First-principles data

Within PBEsol, trigonal NiAl2 in P-3m1, #164 (+1% equibiaxial strain in (0001)) is found to have a volume of 13.7 Å³/atom.